Task: estimate the r2SCAN result for orthorhombic CaZn₁₀Al₂ (Fmmm).
Answer: plasma frequency 5.44 eV, rms Fermi velocity 9.06 ×10⁵ m/s, resistivity times mean free path 16.4 ×10⁻¹⁶ Ω m², lowest plasma frequency 4.87 eV, highest plasma frequency 6.33 eV and resistivity times mean free path along best axis 12.8 ×10⁻¹⁶ Ω m²

Q: What does r2SCAN give for cubic CaYRh₄ (F4̄3m)?
A: The plasma frequency is 4.54 eV, the rms Fermi velocity is 4.66 ×10⁵ m/s and the resistivity times mean free path is 11.8 ×10⁻¹⁶ Ω m².